{"formula": "Cs1 F5 Pd2", "sg": "Imma", "xc": "r²SCAN", "density [g/cm³]": 5.32, "energy above competing phases [meV/atom]": -11, "cohesive energy [eV/atom]": 3.54}
{"formula": "Ca1 O5 S1 V1", "sg": "P1̄", "xc": "r²SCAN", "density [g/cm³]": 3.45, "cohesive energy [eV/atom]": 5.27}
{"formula": "K1 La1 O4 Tc1", "sg": "Cmcm", "xc": "r²SCAN", "density [g/cm³]": 5.76, "energy above competing phases [meV/atom]": 15, "cohesive energy [eV/atom]": 5.64}
{"formula": "Ta2WReB6", "sg": "Amm2", "xc": "PBE", "density [g/cm³]": 13.66, "energy above competing phases [meV/atom]": 75, "cohesive energy [eV/atom]": 7.50, "states at Fermi level [per eV per atom]": 0.31}
{"formula": "F12 Ra2 Rb2 V3", "sg": "P3̄m1", "xc": "r2SCAN+rVV10", "density [g/cm³]": 5.83, "energy above competing phases [meV/atom]": 24, "cohesive energy [eV/atom]": 5.02}
{"formula": "Na2 S3 Sn1", "sg": "Cmc2₁", "xc": "r2SCAN+rVV10", "density [g/cm³]": 2.72, "cohesive energy [eV/atom]": 3.47, "lab value": "Na2 S3 Sn1 (α (low-temperature), monoclinic, C2/c): density = 3.39 g/cm³ (experimental density)"}
{"formula": "rhombohedral caesium germanium bromide", "sg": "R3m", "xc": "r²SCAN", "density [g/cm³]": 4.03, "cohesive energy [eV/atom]": 2.95}
{"formula": "RbLuTe2", "sg": "R-3m", "xc": "PBE", "density [g/cm³]": 5.81, "energy above competing phases [meV/atom]": -93, "cohesive energy [eV/atom]": 3.77}
{"formula": "Ag3 Co2 F7", "sg": "Fmm2", "xc": "r2SCAN+U", "density [g/cm³]": 5.94, "energy above competing phases [meV/atom]": 42}
{"formula": "Fe1 V1", "sg": "Pm3̄m", "xc": "PBE", "density [g/cm³]": 7.42, "cohesive energy [eV/atom]": 5.28, "states at Fermi level [per eV per atom]": 1.27}
{"formula": "Co1 O4 Rh1", "sg": "Fdd2", "xc": "r²SCAN", "density [g/cm³]": 6.63, "energy above competing phases [meV/atom]": 15, "cohesive energy [eV/atom]": 4.61, "states at Fermi level [per eV per atom]": 0.28}
{"formula": "sodium fluoborate", "sg": "P4̄3m", "xc": "r²SCAN", "density [g/cm³]": 2.50, "energy above competing phases [meV/atom]": 51, "cohesive energy [eV/atom]": 4.92, "lab value": "NaBF4 (ferruccite, Cmcm): density = 2.5 g/cm³"}
{"formula": "Al2 C3 N6", "sg": "Cmmm", "xc": "PBE", "density [g/cm³]": 0.95, "energy above competing phases [meV/atom]": 180, "cohesive energy [eV/atom]": 5.97}
{"formula": "Ga1 La2 Ni1 O6", "sg": "P2₁/c", "xc": "r2SCAN+U", "density [g/cm³]": 7.14, "energy above competing phases [meV/atom]": 27}
{"formula": "LiTaMoO6", "sg": "P21212", "xc": "r2SCAN+rVV10", "density [g/cm³]": 6.11, "energy above competing phases [meV/atom]": 10, "cohesive energy [eV/atom]": 6.26}
{"formula": "LiMn2GaN", "sg": "P4/mmm", "xc": "r²SCAN", "density [g/cm³]": 5.56, "energy above competing phases [meV/atom]": -26, "cohesive energy [eV/atom]": 3.62, "states at Fermi level [per eV per atom]": 0.34}